HSE06 on r2SCAN geometries run on amorphous InGaZnO4, O atom (bonded to 1 In, 1 Ga and 1 Zn; to 1 In, 1 Ga and 2 Zn without the defect; 2.69 Å from the defect) at an O vacancy holding one H (charge -1; as H on metal; the missing O was bonded to 1 In, 1 Ga and 1 Zn; nearest metals Zn at 2.0 Å, In at 2.1 Å, Ga at 2.2 Å, Ga at 2.6 Å and Ga at 2.9 Å) (remark: such values missed their lab check; a learned potential made the glass; it may ionize in a larger cell; metals trap two of the electrons, and in HSE06 such forms are almost never as stable as charge +1; the sign means little, as η is near 1) finished: quadrupole coupling C_Q of ¹⁷O = 3.47 MHz